Calculated properties

| crystal | space group | method | YW$_{4}$Cu$_{3}$O$_{12}$–YMo$_{4}$Cu$_{3}$O$_{12}$ mixing energy (Im$\bar{3}$ endmembers as reference) [meV per atom] |
|---|---|---|---|
| Cu$_{3}$WMo$_{3}$YO$_{12}$ | R$\bar{3}$ | HSE | -35.18 |